Simulation summary

Compound & Symmetry & Case & Theory & Formation enthalpy [eV] \\
\hline
In7N6As & P1 & neutral In vacancy (site 1 of 7), 28-atom cell, from the pure elements & DFT-PBEsol & 1.32 \\